Task: estimate the DFT (r2SCAN) result for the terbium nickel germanide TbNiGe2 (space group Immm, orthorhombic).
Answer: average formation energy E_f for a vacancy set 1.17 eV

Q: What does DFT (r2SCAN) give for ZrAu (space group P4/mmm)?
A: The average formation energy E_f for a vacancy set is 1.59 eV.

Q: What does DFT (r2SCAN) give for the Tc-Fe compound Tc3Fe13 (space group Amm2, orthorhombic)?
A: The average formation energy E_f for a vacancy set is 1.94 eV.

Q: What does DFT (r2SCAN) give for Mg3Au2Zn (space group P-3m1)?
A: The average formation energy E_f for a vacancy set is 0.29 eV.

Task: estimate the DFT (r2SCAN) result for the Ca-Ni-In compound CaNiIn4 (space group Cmcm, orthorhombic).
Answer: average formation energy E_f for a vacancy set 0.78 eV

Task: estimate the DFT (r2SCAN) result for the Fe-Co-Ga compound Fe5Co6Ga (space group Immm, orthorhombic).
Answer: average formation energy E_f for a vacancy set 1.74 eV

Q: What does DFT (r2SCAN) give for HfTa2Si6 (space group C222)?
A: The average formation energy E_f for a vacancy set is 2.61 eV.

Task: estimate the DFT (r2SCAN) result for Sc5Pd2Ga5 (space group Immm).
Answer: average formation energy E_f for a vacancy set 1.40 eV